compound; space group; system; experimental value; method; result
Ti3CAsN; P-3m1; neutral N-on-As antisite, 48-atom cell; -; DFT-PBEsol; average DOS within approximately ±0.4 eV of the Fermi level 0.411 states/eV per atom
Ag₂CuTaTe₄; P-42m, No. 111; Cd incorporated on the Cu sublattice (CdCu), substitution level 1/4; -; DFT (r2SCAN); substitution energy 1.1 eV
γ′-Ni₃Ga; -; -; "Ni3Ga (Pm-3m): saturation moment per atom = 0.122 μB (doped with 1 at.% Fe; printed per Fe atom, magnetization)"; SCAN+rVV10; net magnetic moment μ 0.2 μ_B/atom
geikielite (MgTiO3); R-3; Y substituting for Mg, 1 in 8; -; DFT (r2SCAN); substitution energy -0.7 eV